First-principles data

crystal  symmetry  theory  result
NbSiSb  P4/nmm, tetragonal  DFT (r2SCAN)  colour CIELAB (L*) 76; colour CIELAB (a*) 0.00; colour CIELAB (b*) -6; colour CIELAB (C*) 6
MnCu5Zn6  Immm, orthorhombic  DFT (r2SCAN)  states at the Fermi level per eV per atom of its element (Mn 3d) 0.66; states at the Fermi level per eV per atom of its element (Cu 3d) 0.076; states at the Fermi level per eV per atom of its element (Zn 3d) 0.007
K2AcPu3O12  C2/m, monoclinic  r²SCAN+U  mean Bader basin volume (K) 22.8 Å³; mean Bader basin volume (Ac) 20.7 Å³; mean Bader basin volume (Pu) 14.0 Å³; mean Bader basin volume (O) 16.3 Å³
MgZrIn2  I4/mmm, tetragonal  DFT (r2SCAN)  quadrupole coupling size (Zr) 3.20 MHz; highest NQR line (Zr) 0.959 MHz
RbKVCl6  C2, monoclinic  r²SCAN + SOC  orbital moments (spins along b, V) -0.007 μB; orbital moments (spins along [1 0 0.35], V) -0.032 μB
Zr2TiZnC  P4/mmm, tetragonal  DFT (r2SCAN)  electrons per atom (filled shells, Zr 4d) 3.2; band centre from the Fermi level (filled shells, Zr 4d) -2.14 eV; electrons per atom (filled shells, Ti 3d) 2.8; band centre from the Fermi level (filled shells, Ti 3d) -1.81 eV; electrons per atom (filled shells, Zn 3d) 9.9; band centre from the Fermi level (filled shells, Zn 3d) -6.83 eV
Li4Co3OF11  P1  r²SCAN+U  other spins edge below the valence band top 0.08 eV; other spins edge above the conduction band bottom 0.59 eV
LaMgGa3  Cmcm, orthorhombic  DFT (r2SCAN)  colour CIELAB (L*) 76; colour CIELAB (a*) 1; colour CIELAB (b*) -4; colour CIELAB (C*) 4
Na2Cu3O4  C2/m  DFT (r2SCAN)  volume 10.9 Å³/atom
Y2MgNi2  P4/mbm  DFT (r2SCAN)  plasma frequency 3.51 eV; rms Fermi velocity 3.72 ×10⁵ m/s; resistivity times mean free path 15.9 ×10⁻¹⁶ Ω m²; lowest plasma frequency 3.46 eV; highest plasma frequency 3.54 eV; resistivity times mean free path along best axis 14.4 ×10⁻¹⁶ Ω m²
La4AgN  Pmmn, orthorhombic  DFT (r2SCAN)  reflectance (450 nm) 44 %; reflectance (550 nm) 55 %; reflectance (633 nm) 54 %; reflectance (650 nm) 54 %
AgPb2IrO6  R3, rhombohedral  DFT (r2SCAN)  net moment 0.00 μB/atom